a 4-atom Cu cluster on Ru(0001), with a full layer of H in fcc hollows, lowest form found, unreacted with the surface / PBEsol (remark: the same calculation in r2SCAN+rVV10 missed its lab check; rests on an intact structure that is metastable against reacting with the surface) / island binding energy per atom with respect to well-separated adatoms (> 0 if bound): 0.42 eV / adatom detachment energy (one atom, final state an isolated adatom): 0.35 eV / energy per atom above the bulk-metal reference: 0.84 eV / per-atom atomization energy of the supported cluster, to free atoms and the bare surface: 3.23 eV / dissociation energy into adsorbed 2-atom and 2-atom clusters: 0.91 eV
the gas-phase reaction Mo(NtBu)2H(StBu) → Mo(NtBu)2 + tBuSH / PBE0-D3(BJ) / transition-state imaginary wavenumber (magnitude): 479 cm^-1 / r‡(Mo···H), breaking: 2.400 Å / r‡(Mo···S), breaking: 2.546 Å / d(S-H) of the forming bond in the transition state: 1.387 Å
amorphous Si3N4, surface groups: 4.3 NH2/nm² + 4.3 NH/nm², reaction NMe3 → C3H9N* (in which the surface's N-Si bond parts; NMe3 = trimethylamine), 1.16 nm² supercell, gas pressure 10 Pa / transition-state theory on HSE06-D3(BJ)//r2SCAN+rVV10 (remark: r2SCAN+rVV10 missed its lab check on sticking probabilities; its edge-sharing tetrahedra may be unusually reactive; one patch of a glass that a learned potential made; other bonds change too; the slab has a lower form) / decadic logarithm of the reverse reaction rate constant, k in s⁻¹, at 250 °C: 2.9
the gas-phase dissociative electron attachment e⁻ + Fe(iPr-amd) → Fe + iPr-amd⁻, iPr-amd: N,N'-diisopropylacetamidinato / B2GP-PLYP-D3(BJ)//ωB97X-D3(BJ) (remark: not checked against measurements; a ground state's spin is unsure) / reaction threshold energy from thermochemistry at 0 K: 0.91 eV
bilayer of GaSe-type In2SSe (Se-In-In-S from the bottom) on InSe in AbbA BccB stacking, stacking listed bottom to top, anions in uppercase, layers strained to a common in-plane lattice constant / rev-vdW-DF2 with spin-orbit coupling (remark: not checked against measurements) / calculated band-gap energy: 0.97 eV
reaction Ta((CH3)3CN)(N(CH3)2)N* → Ta((CH3)3CN)(N(CH3)2)* + N* on N-terminated ε-TaN(10-11) / rev-vdW-DF2 (remark: this method missed its lab check) / reaction barrier measured from the adsorbed reactant: 1.18 eV
Mo(110) with one threefold-site O atom per two top-layer Mo atoms (2×1 periodicity), Cl atom (bonded to 3 Mo of the surface; one of 2 alike) of reacted TiCl4 (split into Cl2Ti (on Mo and O) and 2 × Cl (on Mo)), adsorbed at a surface density of 0.89 × 10¹⁴ per cm² / r2SCAN ΔSCF on r2SCAN+rVV10 geometries (remark: not checked against measurements; other products may be lower) / Cl 2p3/2 CLS vs. Ti-bonded Cl in gas-phase TiCl4 (WF of the adsorbate-free surface added): -2.03 eV / initial-state contribution to the Cl 2p3/2 core-level shift relative to Cl bonded to Ti in gas-phase TiCl4, with the work function of the adsorbate-free surface added: 0.58 eV / electronic relaxation part of the work-function-corrected chlorine 2p3/2 XPS shift vs. Cl attached to Ti in TiCl4 vapour (Φ of the adsorbate-free surface added): -2.61 eV
single Mo adatom on W(110) with Pt in a quarter of its top layer / transition-state theory on RPBE with r2SCAN+rVV10's prefactor (remark: not checked against measurements; the added element's arrangement is assumed) / k_hop per path along the easiest direction (T = 25 °C): 3.5e-08 s⁻¹ / k_hop per path along the easiest direction (T = 100 °C): 0.00036 s⁻¹ / k_hop per path along the easiest direction (T = 250 °C): 13 s⁻¹ / k_hop per path along the easiest direction (T = 400 °C): 4400 s⁻¹
IrCp adsorbed on Ir(111) precovered with 5.8 O per nm², simulation cell of 1.03 nm² in the surface plane / rev-vdW-DF2 / d_min(Ir_ads-Ir_surf): 2.53 Å / longest Ir–C bond in the adsorbed species: 2.22 Å / r(C–C) within the adsorbate: 1.44 Å
gas-phase reaction GeH3(NEtMe) → GeH2 + HNEtMe / transition-state theory on ωB97M-V//PBE0-D3(BJ) (remark: not checked against measurements) / base-10 logarithm of the high-pressure limiting rate constant (in s⁻¹) at 200 °C: -10.8 / base-10 logarithm of the high-pressure limiting rate constant (in s⁻¹) at 300 °C: -6.6 / base-10 logarithm of the high-pressure limiting rate constant (in s⁻¹) at 400 °C: -3.6
amorphous oxide of In and Zn in the atomic ratio 1:3, Zn atom (bonded to 4 O; 3.82 Å from the defect) at interstitial H (charge +1; as a hydroxyl; nearest metals Zn at 2.3 Å, Zn at 2.4 Å, Zn at 2.4 Å, Zn at 2.6 Å and Zn at 2.6 Å) / r²SCAN (remark: not checked against measurements; a learned potential made the glass; without the cell's charged background, about 0.2 eV higher per unit of positive charge; with the core hole its sign may differ) / initial-state Zn 1s binding energy relative to the average for zinc in the defect-free film: 0.13 eV / initial-state Zn 1s core-level binding energy shift relative to the same atom in the defect-free structure: -0.01 eV
a shorted capacitor of tetragonal (P4mm) PbTiO3 (001) between RuO2-ended SrRuO3(001) electrodes, 17 cation planes thick, ending in PbO, cubic perovskite SrRuO3 strained to fit the film, abrupt single-domain model, with Sr in place of all the outermost cations at its top interface, at the top electrode / LDA on r2SCAN+rVV10 geometries (remark: the same calculation in r2SCAN+rVV10 missed its lab check; carriers spilled into the film in r2SCAN+rVV10, so barriers and fields reflect a pinned band edge, not the interface; sensitive to spin; a band edge is near the Fermi level in r2SCAN+rVV10, so carriers may spill into the film; includes any change in the interface's bonding) / electron barrier with polarization pointing away from the electrode minus that with it pointing toward the electrode: 1.58 eV
intermediate of the gas-phase reaction HCl + Si(NH2)4 → NH3 + SiCl(NH2)3, singlet, whose only reacting bonds are the old Si-N and the new H-N; second reactant: a molecular model of an amino group; surface modeled: silicon nitride / PW6B95-D3(BJ)//ωB97X-D3(BJ) (remark: not checked against measurements) / enthalpy change from the free reactants at 298 K: -34.8 kJ mol⁻¹
seventh transition state in the aqueous cleavage of the Si-N bond of Si(NH2)F2-NHSiH3 (a cluster model of silicon nitride) by water (helped by H3PO4), 3 further explicit waters, etchant at 1 mol/L, associative path; at this point: H transfer / ωB97M-V/SMD//B3LYP-D4 / Wiberg bond order between the central Si and the leaving N: 0.45 / partial charge on the central Si from IAO population analysis: 1.88 e / intrinsic atomic orbital (IAO) charge of the departing nitrogen: -0.92 e
hydrolytic cleavage of the Si-C bond in aqueous Si(OH)3-CH3 (a cluster representing a low-k OSG dielectric), in neat water with 3 additional explicit waters, associative route / ωB97M-V/C-PCM//B3LYP-D4 (remark: this method missed its lab check) / maximum Gibbs energy rise from the reactants or any minimum to a later transition state at 25 °C: 214.1 kJ mol⁻¹ / base-10 logarithm of the per-bond Eyring rate (s⁻¹) in neat water at 25 °C: -24.7
monoclinic ZrO2(-111), hydroxylated (4.5 bridging OH per nm²), reaction O-H* + HfCl4 → O-HfCl3* + HCl at a full inhibitor layer of ethanol (bound by EtOH + OH* → C2H5O* + H2O; 4.5 per nm²), less one molecule per cell,, lateral cell area: 1.33 nm² / optB88-vdW//r2SCAN+rVV10 (remark: not checked against measurements) / net reaction energy with reactants and products at infinite separation: -1.66 eV
wurtzite AlN co-doped with Mg (16.7% of cation sites) and Si (16.7% of cation sites), (0001) thin film under -3% biaxial strain, one quasirandom Al32Mg8Si8N48 supercell, monodomain state / LDA (remark: the same calculation in r2SCAN+rVV10 missed its lab check) / substrate-clamped piezoelectric constant d33,f in the out-of-plane direction: 2.50 pm/V
two-atom system of uncharged Lu and Tl in free space, lowest electronic state obtained, classical binary collision, repulsive part of the potential only, energy in the centre-of-mass frame / scalar-relativistic ωB97M-V (remark: not checked against measurements) / elastic momentum-transfer cross section Qm at 100 eV: 5.81 Å² / elastic momentum-transfer cross section Qm at 300 eV: 3.76 Å² / elastic momentum-transfer cross section Qm at 1000 eV: 2.22 Å² / elastic momentum-transfer cross section Qm at 3000 eV: 1.30 Å²
Si0.5Ge0.5(100)-(2×1), with one H on each dimer atom, after adsorbing 3.3 HF per nm², 1.23 nm² cell / r2SCAN+rVV10 (remark: a rebuilt layer, which a real surface needn't reach; one random arrangement of the alloy) / broken back-bond count per simulation cell: 5
the reaction HCN* → CH* + N* on Al/Rh-terminated RhAl(110) / harmonic transition-state theory on optB88-vdW//rev-vdW-DF2 (remark: the same calculation in rev-vdW-DF2 missed its lab check on barriers) / log10 of the forward rate constant in s⁻¹ at 200 °C: -5.0 / log10 of the forward rate constant in s⁻¹ at 300 °C: -1.9 / log10 of the forward rate constant in s⁻¹ at 400 °C: 0.3 / log10 of the reverse rate coefficient in s⁻¹ per surface site at 300 °C, for unit coverages of the reacting species: 3.1 / log₁₀ of the surface reaction probability per collision from the gas phase at 300 °C: -8.4
Ca6Ag16N (Im-3m), r2SCAN structure / PBEsol + Boltzmann transport with a constant mean free path (remark: not checked against measurements) / orbital contribution to the transverse MR ratio (3-axis avg., B·λ = 100 T·nm): 9.4 % / orbital contribution to the transverse MR ratio (3-axis avg., B·λ = 1000 T·nm): 130 % / longitudinal orbital magnetoresistance Δρ/ρ at Bℓ = 100 T nm, averaged over three axes: 6.5 % / longitudinal orbital magnetoresistance Δρ/ρ at Bℓ = 1000 T nm, averaged over three axes: 60 %
adsorbed H2S on α-quartz SiO2(0001) carrying 9.7 F per square nanometre, coverage 0.70 × 10¹⁴ cm⁻², molecular state / RPA+rSE@PBEsol//r2SCAN+rVV10 (remark: not checked against measurements) / E_ads (negative for stable adsorption): -0.19 eV
bare C54-TiSi2(001) versus amorphous SiO2 with 4.1 OH per nm², initial uptake of MoCl5 after the inhibitor butylphosphonic acid (100 Pa; a full layer wherever it stays), precursor at 10 Pa / transition-state theory on optB88-vdW//r2SCAN+rVV10 (no better than guessing on published processes) (remark: r2SCAN+rVV10 missed its lab check on sticking probabilities; first steps on ideal surfaces, not a film's selectivity; one patch of a glass that a learned potential made; the slab has a lower form; this approach missed its lab check on selectivity; uptake on SiO2 is rough) / log10 of the uptake rate on TiSi2(001) over that on SiO2 at 250 °C: 2.4
gaseous RuCp(SiH3)(CO)⁻, doublet, rearranged, anion of: carbonyl(cyclopentadienyl)(silyl)ruthenium / ωB97X-D3(BJ) / net Hirshfeld charge on the Ru atom: 0.13 e / integrated spin density on the Ru atom (Hirshfeld partitioning): 0.75
bare RuAl(110), surface Ru atom (bonded to H, 6 Al and 4 Ru; level with the adsorbate-free surface's top heavy atom; one of 2 alike) beside reacted HBr (split into Br (on Al and Ru) and H (on Ru)), coverage 1.00 per nm² / r2SCAN ΔSCF on r2SCAN+rVV10 geometries (remark: its lab check passed, but had no case like this; other products may be lower) / Ru 3d5/2 binding energy shift relative to the substrate peak: -0.05 eV / Ru 3d5/2 core-level shift excluding final-state screening, relative to the same line of the substrate: 0.06 eV / Ru 3d5/2 core-level shift from the substrate line (final-state part only): -0.11 eV
gas-phase dissociation Ru(allyl)I(CO)⁺ → RuI(CO)⁺ + allyl / ωB97M-V//ωB97X-D3(BJ) (remark: not checked against measurements) / 0 K dissociation energy: 3.28 eV
InCl3 on hydroxylated monoclinic HfO2(-111) with 2.3 terminal and 2.3 bridging OH per nm², coverage 0.76 × 10¹⁴ cm⁻², molecular state / r2SCAN+rVV10 / Bader charge on the adsorbate (net, positive for electron loss): -0.09 e / adsorption-induced vacuum level shift: 0.80 eV
a free-standing (001) film of 6 cation layers cut from polar orthorhombic (Pca21) HfO2, polar axis c, 1×2 cell, with 2 × (OH⁻ added on the positive face and H⁺ added on the negative face), doped with 1 La for Hf and 1 interstitial H per 52 Å² cell, dopants in the outermost cation layer at the polarization's positive face / r2SCAN+rVV10 (remark: not checked against measurements; includes a lasting rearrangement of the host; sensitive to the arrangement of H; the k-mesh can miss a band edge) / ionization potential E_vac − E_VBM at the positively polarized surface: 6.34 eV / E_vac − E_VBM at the negative polar surface: 5.65 eV / electron affinity E_vac − EC on the side with positive bound polarization charge: 2.34 eV / EA (negative polar face): 1.65 eV / calculated band-gap energy (counting any surface states): 4.00 eV
O vacancy close to the interface of a HfO2/SiO2 gate stack on Si0.75Ge0.25(001) biaxially strained to match Si, 2.6 Å into the amorphous SiO2 from interface 1, the upper (001) face of Si0.75Ge0.25 against SiO2, total charge 0, reaction: among the atoms of Si-Si + H2, a step that breaks H-H and forms Hf-O, Si-H and Si-H / r²SCAN (remark: one path at one site in one model; the reactants have a lower arrangement; not checked against measurements) / energy of the final state relative to the initial state: -2.37 eV
reaction of BBr3 with HI to form BBr2I and HBr in the gas phase / ωB97M-V//ωB97X-D3(BJ) (remark: this method missed its lab check on activation energies) / enthalpy barrier at 298 K with respect to the free reactants on the singlet potential energy surface: 96.2 kJ mol⁻¹
amorphous oxide of Ga and Zn in the atomic ratio 2:1, Ga atom (neighbours O at 1.85, 1.88, 1.89 and 1.96 Å; H at 1.88 and 2.13 Å; nearest metal Ga at 2.98 Å; 1.88 Å from the defect) at an O vacancy holding two H (charge +1; as two H on metals; the missing O was bonded to 2 Ga and 1 Zn; nearest metals Zn at 1.8 Å, Ga at 1.9 Å, Ga at 2.2 Å, Ga at 3.0 Å and Ga at 3.3 Å) / r²SCAN (remark: a learned potential made the glass; the structure isn't a minimum in HSE06; this method's Ga and In couplings were 30 to 70% too small in two measured radicals; the isotropic part lacks core polarization; this form is never the stable one in HSE06) / ⁶⁹Ga Fermi-contact hyperfine constant: -50.6 MHz / ⁶⁹Ga hyperfine tensor eigenvalue closest to zero: -34.9 MHz / ⁶⁹Ga hyperfine principal value (intermediate in magnitude): -58.2 MHz / ⁶⁹Ga hyperfine principal value (largest in magnitude): -58.7 MHz
gas-phase dissociation Ru(cod)(CO)3 → Ru(cod)(CO)2 + CO, cod: 1,5-cyclooctadiene / PBE0-D3(BJ)//ωB97X-D3(BJ) (remark: not checked against measurements) / BDE at 0 K: 1.53 eV